LiAgAl2S4 [I-4], As substituting for S, 1 in 16 by GGA-PBEsol → cell spin magnetic moment 1 μ_B, maximum site-projected spin moment 0.297 μ_B
CsRbTe [P4/nmm], neutral Rb vacancy, 24-atom cell by RS-DDH → cell spin magnetic moment 1 μ_B, maximum site-projected spin moment 0.197 μ_B
La₂CrIr₃P₄ [P-4m2], neutral V_La, 30-atom cell by vdW-DF2 (remark: not the ground state; doubtful) → cell spin magnetic moment 6.8 μ_B
Zr₃TiO₈ [P-43m], N_O (4-fold site), 6.25% N by r²SCAN → cell spin magnetic moment 1 μ_B, maximum site-projected spin moment 0.490 μ_B
W6PCl17 [Imm2], neutral Cl vacancy (site 6 of 8), 24-atom cell by SOGGA11 → cell spin magnetic moment 1 μ_B, maximum site-projected spin moment 0.540 μ_B
Mg3BN3 [P4/mmm], Pt substituting for B, 1 in 8 by GGA-PBEsol → cell spin magnetic moment 3 μ_B, maximum site-projected spin moment 0.513 μ_B
GaAlAs₂ [P3m1], Sn_Al (site 3 of 3), 1 in 9 by GGA-PBEsol (remark: doubtful) → cell spin magnetic moment 0.362 μ_B, maximum site-projected spin moment 0.056 μ_B
CaAg₅F₈ [I-4], Cu_Ag (4-fold site), 1 in 10 by GGA-PBEsol (remark: doubtful) → cell spin magnetic moment 0.011 μ_B, spin polarization near the Fermi level 1.98 %
MgIn₂Se₄ [Fd-3m], Sb_Se, 3.12% Sb by MS0 → cell spin magnetic moment 1 μ_B, maximum site-projected spin moment 0.183 μ_B
CrAlF6 [R-3], Hg substituting for Al, 1 in 4 by r²SCAN → cell spin magnetic moment 11 μ_B, maximum site-projected spin moment 2.542 μ_B
LaCrO3 [R-3c], Sn substituting for Cr, 1 in 8 by r²SCAN (remark: doubtful: the moment doesn't fit the electron count, so bands are partly filled on this k-mesh) → cell spin magnetic moment 3.407 μ_B, maximum site-projected spin moment 2.915 μ_B
BNbO₄ [F-43m], F_O, 1 in 16 by r²SCAN → cell spin magnetic moment 1 μ_B, maximum site-projected spin moment 0.151 μ_B